Computed values

Within r2SCAN meta-GGA, tetragonal Mg2NiAg [P4/mmm] is found to have a R at λ = 450 nm of 69 %, a R at λ = 550 nm of 56 %, a R at λ = 633 nm of 59 % and a R at λ = 650 nm of 61 %.
hexagonal Nb4SnC2Bi [P-6m2] was studied in r2SCAN meta-GGA, where its R at λ = 450 nm equals 50 %, its R at λ = 550 nm equals 54 %, its R at λ = 633 nm equals 54 % and its R at λ = 650 nm equals 57 %.
Ca5Rh2Zn5 [C2/m] was studied in r2SCAN meta-GGA, where its R at λ = 450 nm equals 55 %, its R at λ = 550 nm equals 57 %, its R at λ = 633 nm equals 58 % and its R at λ = 650 nm equals 59 %.
Within r2SCAN meta-GGA, NiIr2 [Immm] is found to have a R at λ = 450 nm of 73 %, a R at λ = 550 nm of 75 %, a R at λ = 633 nm of 75 % and a R at λ = 650 nm of 76 %.
YSc2In [I-4m2] was studied in r2SCAN meta-GGA, where its R at λ = 450 nm equals 47 %, its R at λ = 550 nm equals 53 %, its R at λ = 633 nm equals 57 % and its R at λ = 650 nm equals 57 %.
Within r2SCAN meta-GGA, La2Rh4Ge3As [P-4m2] is found to have a R at λ = 450 nm of 45 %, a R at λ = 550 nm of 45 %, a R at λ = 633 nm of 44 % and a R at λ = 650 nm of 46 %.
Within r2SCAN meta-GGA, orthorhombic Sr2Ag3Zn5 [Ibam] is found to have a R at λ = 450 nm of 73 %, a R at λ = 550 nm of 78 %, a R at λ = 633 nm of 78 % and a R at λ = 650 nm of 78 %.
orthorhombic Ti2RuPt [Cmcm] was studied in r2SCAN meta-GGA, where its R at λ = 450 nm equals 54 %, its R at λ = 550 nm equals 52 %, its R at λ = 633 nm equals 54 % and its R at λ = 650 nm equals 55 %.
Within r2SCAN meta-GGA, tetragonal Ba3Cu2 [P4/mbm] is found to have a R at λ = 450 nm of 45 %, a R at λ = 550 nm of 56 %, a R at λ = 633 nm of 57 % and a R at λ = 650 nm of 58 %.
La2YAg5 [I4/mmm] was studied in r2SCAN meta-GGA, where its R at λ = 450 nm equals 46 %, its R at λ = 550 nm equals 55 %, its R at λ = 633 nm equals 61 % and its R at λ = 650 nm equals 61 %.
Within r2SCAN meta-GGA, tetragonal Ca2MgAl [P4/mmm] is found to have a R at λ = 450 nm of 58 %, a R at λ = 550 nm of 60 %, a R at λ = 633 nm of 62 % and a R at λ = 650 nm of 62 %.
BaIrZn2Ge [P4/mmm] was studied in r2SCAN meta-GGA, where its R at λ = 450 nm equals 41 %, its R at λ = 550 nm equals 38 %, its R at λ = 633 nm equals 36 % and its R at λ = 650 nm equals 37 %.
Within r2SCAN meta-GGA, tetragonal LaPdGe [I4_1md] is found to have a R at λ = 450 nm of 42 %, a R at λ = 550 nm of 39 %, a R at λ = 633 nm of 52 % and a R at λ = 650 nm of 55 %.
Within r2SCAN meta-GGA, tetragonal Au5Bi4 [I4/mmm] is found to have a R at λ = 450 nm of 63 %, a R at λ = 550 nm of 66 %, a R at λ = 633 nm of 67 % and a R at λ = 650 nm of 67 %.
orthorhombic ZrTiRh [Imma] was studied in r2SCAN meta-GGA, where its R at λ = 450 nm equals 53 %, its R at λ = 550 nm equals 58 %, its R at λ = 633 nm equals 58 % and its R at λ = 650 nm equals 59 %.
Within r2SCAN meta-GGA, AgSbSeS [P4/mmm] is found to have a R at λ = 450 nm of 60 %, a R at λ = 550 nm of 65 %, a R at λ = 633 nm of 60 % and a R at λ = 650 nm of 60 %.
Within r2SCAN meta-GGA, LaAuPb [P63/mmc] is found to have a R at λ = 450 nm of 42 %, a R at λ = 550 nm of 49 %, a R at λ = 633 nm of 52 % and a R at λ = 650 nm of 52 %.
Within r2SCAN meta-GGA, monoclinic Ba3Au2Ga4 [C2/m] is found to have a R at λ = 450 nm of 34 %, a R at λ = 550 nm of 56 %, a R at λ = 633 nm of 57 % and a R at λ = 650 nm of 58 %.
Within r2SCAN+rVV10, orthorhombic SrZrTe4 [Cmcm] is found to have a R at λ = 450 nm of 38 %, a R at λ = 550 nm of 41 %, a R at λ = 633 nm of 36 % and a R at λ = 650 nm of 38 %.
BaPdSi [P21/c] was studied in r2SCAN meta-GGA, where its R at λ = 450 nm equals 41 %, its R at λ = 550 nm equals 43 %, its R at λ = 633 nm equals 46 % and its R at λ = 650 nm equals 48 %.
tetragonal NiCuZn5 [P4/mmm] was studied in r2SCAN meta-GGA, where its R at λ = 450 nm equals 57 %, its R at λ = 550 nm equals 55 %, its R at λ = 633 nm equals 73 % and its R at λ = 650 nm equals 76 %.
rhombohedral platinum [R-3m] was studied in r2SCAN meta-GGA, where its R at λ = 450 nm equals 69 %, its R at λ = 550 nm equals 75 %, its R at λ = 633 nm equals 78 % and its R at λ = 650 nm equals 78 %.
tetragonal LaIn2Ge [P4/mmm] was studied in r2SCAN meta-GGA, where its R at λ = 450 nm equals 67 %, its R at λ = 550 nm equals 70 %, its R at λ = 633 nm equals 73 % and its R at λ = 650 nm equals 72 %.
orthorhombic Sr2Ag5Ga4 [Fmmm] was studied in r2SCAN meta-GGA, where its R at λ = 450 nm equals 58 %, its R at λ = 550 nm equals 59 %, its R at λ = 633 nm equals 67 % and its R at λ = 650 nm equals 67 %.
Within r2SCAN meta-GGA, La3InB [Pm-3m] is found to have a R at λ = 450 nm of 51 %, a R at λ = 550 nm of 52 %, a R at λ = 633 nm of 55 % and a R at λ = 650 nm of 54 %.
Within r2SCAN meta-GGA, orthorhombic Ti2NbP [Pnma] is found to have a R at λ = 450 nm of 56 %, a R at λ = 550 nm of 55 %, a R at λ = 633 nm of 56 % and a R at λ = 650 nm of 57 %.
Within r2SCAN meta-GGA, tetragonal Ca2Zn7Ga [P-4m2] is found to have a R at λ = 450 nm of 61 %, a R at λ = 550 nm of 74 %, a R at λ = 633 nm of 71 % and a R at λ = 650 nm of 72 %.
Within r2SCAN meta-GGA, tetragonal Y5IrAu4 [P4/mmm] is found to have a R at λ = 450 nm of 31 %, a R at λ = 550 nm of 37 %, a R at λ = 633 nm of 48 % and a R at λ = 650 nm of 53 %.
orthorhombic Au3Al [Pmmn] was studied in r2SCAN meta-GGA, where its R at λ = 450 nm equals 54 %, its R at λ = 550 nm equals 50 %, its R at λ = 633 nm equals 75 % and its R at λ = 650 nm equals 79 %.
Within r2SCAN meta-GGA, tetragonal Ti2PdZn [I4/mmm] is found to have a R at λ = 450 nm of 48 %, a R at λ = 550 nm of 50 %, a R at λ = 633 nm of 51 % and a R at λ = 650 nm of 51 %.
rhombohedral MnIO2 [R-3m] was studied in r2SCAN+U, where its R at λ = 450 nm equals 20 %, its R at λ = 550 nm equals 48 %, its R at λ = 633 nm equals 54 % and its R at λ = 650 nm equals 55 %.
cubic UNpNiOs [F-43m] was studied in r2SCAN meta-GGA, where its R at λ = 450 nm equals 60 %, its R at λ = 550 nm equals 64 %, its R at λ = 633 nm equals 66 % and its R at λ = 650 nm equals 65 %.